DFT results

1. hydroxylated (101) face of α-cristobalite SiO2 with 4.9 OH nm⁻² present as single silanols, band of the O-H stretch of hydrogen-bonded OH bonded to Si (one mode per cell) at the reacting site after the step O-SiMe3* + HfCl4 → O-HfCl3* + SiMe3Cl (earlier: SiMe3(NMe2) binds at O-H and loses NMe2 as HNMe2), 1.6 nm² surface cell: GGA-PBEsol (remark: the product may have lower forms) average length of the stretching bonds 0.985 Å